With DFT-PBEsol, we obtain for an anatase TiO2 supercell of 16 formula units with 1 Gd and 1 Ta substituting for Ti (space group P1, lowest-energy configuration sampled, fully relaxed at zero pressure, a ≤ b in the parent anatase frame, single domain, strain held fixed, 0 K) (remark: the same calculation in r2SCAN+rVV10 missed its lab check; the cell is polar, so this may be a frozen ferroelectric's response) a smallest principal component of the static permittivity tensor of 29.8, a second-largest principal static dielectric constant of 55.2 and a static dielectric constant ε_s (largest principal component) of 63.6.
With DD-r2SCAN, we obtain for the iron interstitial in cubic GaAs (spin magnetic moments of 4 and 3 μB in charge states +2 and +1, respectively, metastable in charge state +1) an E(2+/+) - E_VBM of 0.32 eV and an E_CBM - E(2+/+) of 1.02 eV.
With LAK with a full core hole on r2SCAN geometries, we obtain for an O atom (neighbours Ga at 1.93 Å (which has 5 O), Ga at 1.99 Å (5 O), Ga at 2.03 Å (4 O), In at 2.28 Å (5 O); 2.35 Å from the defect) at an O vacancy (charge 0; the missing O was bonded to 1 In and 2 Ga; nearest metals Ga at 1.6 Å, Ga at 1.8 Å, In at 2.5 Å, Ga at 3.0 Å and Zn at 3.2 Å) in amorphous phase of In-Ga-Zn-O with 1:3:2 cation stoichiometry (remark: such values missed their lab check; a learned potential made the glass) an E_onset(with defect) − E_onset(without defect) for the same atom's O K-edge absorption of -0.58 eV and an O K-edge XAS centroid shift vs. the same atom in the defect-free structure of -0.42 eV.
With DFT-PBEsol, we obtain for the band of the O-H stretch of weakly hydrogen-bonded OH bonded to Si (the lower in wavenumber of 2 such; one mode per cell) at the reacting site before the step O-SiMe3* + MoO2Cl2 → O-MoO2Cl* + SiMe3Cl (earlier: SiMe3(NMe2) binds at O-H and loses NMe2 as HNMe2) on Q³ α-cristobalite SiO2(101) surface (4.9 SiOH nm⁻²) (supercell cross-section 1.6 nm²) (remark: not checked against measurements; rough, from few k-points) an in-plane infrared intensity I_x + I_y per cell of 560 km/mol.
Calculations on CdTe (F-43m) with As replacing 1.56% of the Te atoms (2.3×10²⁰ cm⁻³) (ordered doping with neutral centers, lattice parameters constrained to undoped r2SCAN+rVV10 values, excluding spin-orbit coupling) with TASK on r2SCAN geometries (remark: not checked against measurements) yield a VBM shift upon doping, with host-core alignment of 0.060 eV, a spectral weight retained by the valence band edge of 90 %, an As contribution to the valence band maximum of 5.2 %, a dopant-induced CB edge shift (host-core reference) of 0.010 eV, a Bloch character retained by the conduction band edge of 100 % and an As character of the CBM of 0.7 %.
Calculations on the aqueous conversion of [Y(C2H3O2)2(H2O)5]⁺ (tricapped trigonal prismatic, singlet, ligand bound by 4 carboxyl O) to [Y(C2H3O2)2(H2O)7]⁺ (tricapped trigonal prismatic, singlet, ligand bound by 2 carboxyl O) (balanced by liquid water; ligand, in any protonation state: acetate) with r2SCAN-D4/SMD//B3LYP-D4 with no outer waters (remark: not checked against measurements) yield a standard Gibbs free energy change at 25 °C of 21.9 kJ/mol.
With PBEsol on HSE06 geometries, we obtain for Ca on Ga's site next to Sn on Ga's site in wurtzite GaN (P63mc) (charge +1, spin 1/2, about C1 symmetry, nucleus: Ga with 4 N at 1.92 to 1.99 Å, 1.99 Å from the atom with the most spin) (remark: the isotropic part lacks core polarization) an A_iso(⁶⁹Ga) of -53.3 MHz and a dipolar hyperfine coupling T(⁶⁹Ga) (A∥ = A_iso + 2T) of -2.03 MHz.
With LC-ωPBE-D3(BJ)/SMD//B3LYP-D4, we obtain for Si–N bond scission by NH4⁺/HF2⁻ in water for the SiF3-NHSiH3 cluster model of silicon nitride (3 additional explicit water molecules, 1 M preassociated etchant, associative pathway) (remark: this method missed its lab check) a G(INT4, adduct) − G(separated reactants) at 25 °C of -53.0 kJ/mol and a Gibbs free energy at 25 °C of the fifth transition structure (breaking Si–N bond) referenced to the infinitely separated reactants of -17.1 kJ/mol.
With LAK on r2SCAN geometries, we obtain for a Zn atom (bonded to 4 O and 1 H; to 5 O without the defect; 2.24 Å from the defect) at an O vacancy with one H 2.0 Å away (charge -1; as H on metal; the missing O was bonded to 3 In and 1 Ga; the metals nearest to the vacant site are Ga at 1.8 Å, In at 1.8 Å, In at 2.2 Å, In at 2.4 Å and Ga at 3.8 Å) in amorphous phase of In-Ga-Zn-O with 3:2:1 cation stoichiometry (remark: such values missed their lab check; a learned potential made the glass; it may ionize in a larger cell; metals trap two of the electrons, and in HSE06 such forms are almost never as stable as charge +1) a nuclear quadrupole coupling constant C_Q of ⁶⁷Zn of -25.0 MHz.
Calculations on B migration by the interstitial mechanism in Au (Fm-3m) with r2SCAN+rVV10 + harmonic transition-state theory on rescaled r2SCAN geometries and vibrations (remark: the same calculation in r2SCAN missed its lab check on diffusivities) yield a base-10 logarithm of the diffusivity D (m²/s) at 100 °C of -15.0, a base-10 logarithm of the diffusivity D (m²/s) at 400 °C of -11.0, a base-10 logarithm of the diffusivity D (m²/s) at 800 °C of -9.2, a diffusion E_a (local Arrhenius slope, 400 °C) of 0.65 eV and a log10 D_0 (D_0 in m²/s, T = 400 °C) of -6.1.
With HSE06 on r2SCAN geometries, we obtain for α-Ga2O3 (R-3c) doped with Nb on 6.25% of the Ga sites (2.6×10²¹ cm⁻³) (periodically doped with neutral impurities, r2SCAN cell parameters from before doping, excluding SOC) (remark: not checked against measurements) a mean energy of the majority-spin Nb d level in the conduction band above the valence band edge of 6.39 eV, a lower edge of the majority-spin Nb d band in the conduction band relative to the VBM of 6.29 eV, a top of the niobium d level, majority spin, in the conduction band, above the valence band edge of 6.53 eV, an occupation of the majority-spin Nb d level in the conduction band of 0.0 % and a Nb character of the majority spin Nb d-derived conduction-band level of 72 %.
Calculations on the formation of CH3CH2O* and H* from CH3CH2OH* on the Ir(111) slab with Cp preadsorbed at a surface density of 1.9 nm⁻² (cell cross-section 1.61 nm^2) with harmonic transition-state theory on optB88-vdW//rev-vdW-DF2 (remark: the same calculation in rev-vdW-DF2 missed its lab check on clean surfaces' barriers; the layer has a lower arrangement that the search missed) yield a decadic logarithm of the forward rate coefficient in s⁻¹ at 200 °C of 6.8, a decadic logarithm of the forward rate coefficient in s⁻¹ at 300 °C of 7.7, a decadic logarithm of the forward rate coefficient in s⁻¹ at 400 °C of 8.4 and a common logarithm of the rate constant of the back reaction in s⁻¹ per site, at 300 °C and unit coverages of 7.6.
Calculations on the gas-phase reaction Ge(Me-amd)2 → Ge(Me-amd) + Me-amd (Me-amd: N,N'-dimethylacetamidinato) with a collision-limit estimate on r2SCAN-D4//PBE0-D3(BJ) (remark: not checked against measurements) yield a log10 k_∞ (s⁻¹), upper bound, 400 °C of -1.0.
Calculations on the vapor-phase conversion of W(CH3)6 and SiH2Cl2 into W(CH3)5Cl and SiH2ClCH3 by exchange of ligands with transition-state theory with Eckart tunneling on ωB97M-V//ωB97X-D3(BJ) (remark: not checked against measurements) yield a log10 of the fraction of collisions leading to reaction at 100 °C (high-pressure limit) of -25.8, a log10 of the fraction of collisions leading to reaction at 200 °C (high-pressure limit) of -21.8, a log10 of the fraction of collisions leading to reaction at 300 °C (high-pressure limit) of -19.2 and a log10 of the fraction of collisions leading to reaction at 400 °C (high-pressure limit) of -17.4.
With DFT-HSE06, we obtain for interstitial O near the interface of orthorhombic HfO2(100) on amorphous SiO2 (1.2 Å into the amorphous SiO2 from interface 1, bonded to 2 O at charge +2, bonded to 1 Hf + 1 Si at charge -2) (remark: one site in one model; not converged with the cell's size; this method missed its lab check; includes rebonding) an offset ΔQ of the potential energy minima in the configuration coordinate diagram, 0/-2 of 20.3 amu^½ Å.
Calculations on mixed H/Cl-terminated Ge(110), made from the one-H-per-top-Ge-atom surface by replacing 6.6 H per nm² with Cl (1.36 nm^2 surface supercell) with RPBE//r2SCAN+rVV10 (remark: r2SCAN+rVV10 missed its lab check on level shifts) yield a ΔE_vac vs. the unmodified surface (referenced to the potential deep in the slab) of 1.48 eV.